Computed values

formula	case	method	remark	result
V_O–Se complex near the a-Al2O3/a-InGaZnO4 interface	0.2 Å into the amorphous InGaZnO4 from interface 1	HISS	one site in one model; a metastable level in HSE06; the passivant doesn't stay bonded at the defect; includes a wider rearrangement of the stack; an unsure charge correction; its depth differs with its charge; the same calculation in HSE06 missed its lab check	transition level above valence band of amorphous InGaZnO4 (+6/+5) 1.68 eV
Zn_Si near the a-SiO2/a-InGaZnO4 interface	5.3 Å into the amorphous SiO2 from interface 1, at a site bonded to 4 O	HISS	one site in one model; a metastable level in HSE06; the same calculation in HSE06 missed its lab check	transition level above valence band of amorphous InGaZnO4 (-1/-2) 2.90 eV